First-principles data

| Formula | Case | Functional | Remark | Result |
|---|---|---|---|---|
| +2 charged peroxide defect (self-trapped holes) in amorphous InGaZnO₄ with a low density of 5.53 g cm⁻³ | on atoms within a few Å of an O site at the top of the valence band, originally bonded to Ga at 1.95 Å, Zn at 1.97 Å, Zn at 2.04 Å, Zn at 2.08 Å, Fermi level at the conduction band minimum, against the perfect film | r2SCAN meta-GGA | a learned potential made the glass; not checked against measurements, and a related check on crystals missed; one site in one model; the holes would rather be in the valence band | formation energy of the defect in the +2 charge state 2.73 eV |
| baddeleyite (ZrO₂) | rhenium-for-zirconium substitution, total magnetization (μB): 2 for q = +1, 3 for q = 0 | DD-r²SCAN | a lower electronic state was found; such values missed their lab check | emission bandwidth at 0 K for electron capture by a center of charge +1 0.57 eV |